Simulation summary

compound, symmetry, system, theory, result, experiment
K3Al2As3, P21/m, -, r²SCAN, density ρ 2.94 g/cm3; formation energy ΔEcp relative to the most competing phases -66 meV atom⁻¹; cohesive energy 3.02 eV atom⁻¹, -
monoclinic Tl₃Ca₄O₉, C2/m, -, r2SCAN+rVV10, density ρ 6.91 g/cm3; formation energy ΔEcp relative to the most competing phases 51 meV atom⁻¹; cohesive energy 4.61 eV atom⁻¹; electronic density of states at the Fermi level N(EF) 0.26 per eV per atom, -
MnI2, P-3m1, -, r2SCAN+rVV10, density ρ 5.09 g/cm3; formation energy ΔEcp relative to the most competing phases -313 meV atom⁻¹; cohesive energy 2.91 eV atom⁻¹, "density = 5.01 g/cm³, cohesive energy = 175 kcal/mol (CdI2 type)"
hexagonal Hf₂Ta₂VAlC₄, P6₃/mmc, -, r²SCAN, density ρ 11.08 g/cm3; formation energy ΔEcp relative to the most competing phases 152 meV atom⁻¹; cohesive energy 7.42 eV atom⁻¹; electronic density of states at the Fermi level N(EF) 0.37 per eV per atom, -
trigonal BaThPd₂P₂, P3̄m1, -, r²SCAN, density ρ 8.01 g/cm3; formation energy ΔEcp relative to the most competing phases -40 meV atom⁻¹; cohesive energy 5.12 eV atom⁻¹; electronic density of states at the Fermi level N(EF) 0.11 per eV per atom, -
hexagonal OsB, -, -, r²SCAN, density ρ 16.18 g/cm3; formation energy ΔEcp relative to the most competing phases -16 meV atom⁻¹; cohesive energy 7.36 eV atom⁻¹; electronic density of states at the Fermi level N(EF) 0.24 per eV per atom, -
Rb3Bi2I6Br3, P21/c, -, r2SCAN+rVV10, density ρ 4.76 g/cm3; formation energy ΔEcp relative to the most competing phases 5 meV atom⁻¹; cohesive energy 2.62 eV atom⁻¹, -
tetragonal CaCu₄As₃, P4/mmm, -, r²SCAN, density ρ 6.46 g/cm3; formation energy ΔEcp relative to the most competing phases 18 meV atom⁻¹; cohesive energy 3.64 eV atom⁻¹; electronic density of states at the Fermi level N(EF) 0.26 per eV per atom, -
rhombohedral Lu₃Pd₄, R3̄, -, r2SCAN+rVV10, density ρ 11.87 g/cm3; formation energy ΔEcp relative to the most competing phases -7 meV atom⁻¹; cohesive energy 5.47 eV atom⁻¹; electronic density of states at the Fermi level N(EF) 0.36 per eV per atom, -
rhombohedral Sc₅Hf₃N₈, R3̄m, -, r²SCAN, density ρ 7.92 g/cm3; formation energy ΔEcp relative to the most competing phases -7 meV atom⁻¹; cohesive energy 7.00 eV atom⁻¹; electronic density of states at the Fermi level N(EF) 0.20 per eV per atom, -
orthorhombic PbIn₄Te₇, Pmn2₁, -, r2SCAN+rVV10, density ρ 5.75 g/cm3; formation energy ΔEcp relative to the most competing phases 28 meV atom⁻¹; cohesive energy 3.01 eV atom⁻¹, -
Zr2Mo3Ir, P63/mmc, -, r²SCAN, density ρ 10.34 g/cm3; formation energy ΔEcp relative to the most competing phases 26 meV atom⁻¹; cohesive energy 6.26 eV atom⁻¹; electronic density of states at the Fermi level N(EF) 0.84 per eV per atom, -
rhombohedral SrNi₄O₈, R3̄m, -, r2SCAN+U+rVV10, density ρ 4.55 g/cm3; formation energy ΔEcp relative to the most competing phases 63 meV atom⁻¹, -
cubic Sr₁₆HfGe₁₅O₄₈, Fm3̄m, -, r2SCANh, density ρ 6.45 g/cm3; formation energy ΔEcp relative to the most competing phases 74 meV atom⁻¹, -
orthorhombic Ba₃In₄Bi₄, Immm, -, r2SCAN+rVV10, density ρ 7.35 g/cm3; formation energy ΔEcp relative to the most competing phases 37 meV atom⁻¹; cohesive energy 3.15 eV atom⁻¹; electronic density of states at the Fermi level N(EF) 0.25 per eV per atom, -
orthorhombic BaIrIn₄, Pmma, -, r²SCAN, density ρ 8.51 g/cm3; formation energy ΔEcp relative to the most competing phases 2 meV atom⁻¹; cohesive energy 3.61 eV atom⁻¹; electronic density of states at the Fermi level N(EF) 0.29 per eV per atom, -
orthorhombic Zr₇Pt₁₀H, Cmce, NSP calculation, r²SCAN, density ρ 13.85 g/cm3; cohesive energy 6.60 eV atom⁻¹; electronic density of states at the Fermi level N(EF) 0.557 per eV per atom, -
K2NiO2, I4/mmm, -, r2SCAN+U, density ρ 2.85 g/cm3; formation energy ΔEcp relative to the most competing phases -27 meV atom⁻¹, -
HfMn3, P3m1, -, GGA-PBEsol, density ρ 11.00 g/cm3; formation energy ΔEcp relative to the most competing phases 43 meV atom⁻¹; electronic density of states at the Fermi level N(EF) 1.32 per eV per atom, -
rhombohedral Ti₁₅SbS₃₂, R3̄m, -, r²SCAN, density ρ 3.23 g/cm3; formation energy ΔEcp relative to the most competing phases 25 meV atom⁻¹; cohesive energy 4.88 eV atom⁻¹; electronic density of states at the Fermi level N(EF) 0.17 per eV per atom, -
monoclinic Ca₃In₂Br₈, C2/m, -, r2SCAN+rVV10, density ρ 3.52 g/cm3; formation energy ΔEcp relative to the most competing phases 40 meV atom⁻¹; cohesive energy 3.61 eV atom⁻¹, -
tetragonal Cs₂K₂OBr₂, I4/mmm, -, r2SCAN+rVV10, density ρ 3.57 g/cm3; formation energy ΔEcp relative to the most competing phases -8 meV atom⁻¹; cohesive energy 3.02 eV atom⁻¹, -
Ti₃SnC₂ MAX phase, P6₃/mmc, -, r²SCAN, density ρ 5.97 g/cm3; formation energy ΔEcp relative to the most competing phases -16 meV atom⁻¹; cohesive energy 6.30 eV atom⁻¹; electronic density of states at the Fermi level N(EF) 0.33 per eV per atom, density = 5.95 g/cm³ (theoretical density from lattice parameters)
LaPdBi, F-43m, -, r2SCAN+rVV10, density ρ 9.23 g/cm3; formation energy ΔEcp relative to the most competing phases -83 meV atom⁻¹; cohesive energy 4.83 eV atom⁻¹, -
Mg14AlSb, P-6m2, -, r²SCAN, density ρ 2.30 g/cm3; formation energy ΔEcp relative to the most competing phases 59 meV atom⁻¹; cohesive energy 1.90 eV atom⁻¹; electronic density of states at the Fermi level N(EF) 0.34 per eV per atom, -
cubic GdAlF₆, Fm3̄m, -, r²SCAN, density ρ 3.81 g/cm3; formation energy ΔEcp relative to the most competing phases 63 meV atom⁻¹; cohesive energy 5.67 eV atom⁻¹, -
orthorhombic MgTa₂O₆, Pbcn, -, r²SCAN, density ρ 7.84 g/cm3; formation energy ΔEcp relative to the most competing phases -47 meV atom⁻¹; cohesive energy 6.99 eV atom⁻¹, -
cinnabar-type HgSe, P3221, -, r2SCAN+rVV10, density ρ 8.89 g/cm3; formation energy ΔEcp relative to the most competing phases -157 meV atom⁻¹; cohesive energy 1.98 eV atom⁻¹, "HgSe (F-43m): cohesive energy = 80 kcal/mol, or 1.73 eV per atom; HgSe (zincblende, F-43m): density = 8.22 g/cm³"
MgTi2N3, Pnma, -, r²SCAN, density ρ 4.70 g/cm3; formation energy ΔEcp relative to the most competing phases 7 meV atom⁻¹; cohesive energy 5.93 eV atom⁻¹; electronic density of states at the Fermi level N(EF) 0.21 per eV per atom, -
tetragonal CaPt₃P, P4/nmm, -, r²SCAN, density ρ 12.38 g/cm3; formation energy ΔEcp relative to the most competing phases -53 meV atom⁻¹; cohesive energy 5.47 eV atom⁻¹; electronic density of states at the Fermi level N(EF) 0.46 per eV per atom, -
cubic Ca₄SeS₃, Pm3̄m, -, r²SCAN, density ρ 2.92 g/cm3; formation energy ΔEcp relative to the most competing phases 13 meV atom⁻¹; cohesive energy 4.88 eV atom⁻¹, -
trigonal Ba₂₄Pt₃Ti₂₀SiO₇₂, P3m1, -, r²SCAN, density ρ 6.29 g/cm3; formation energy ΔEcp relative to the most competing phases 13 meV atom⁻¹; cohesive energy 6.26 eV atom⁻¹, -